CsNaTlBr3 [P21/m] was studied in r2SCAN+rVV10, where its energy separation between the two highest valence bands equals 0.00 eV.
Within r2SCAN meta-GGA, Rb5VO4F2 [Amm2] is found to have an energy separation between the two highest valence bands of 0.01 eV.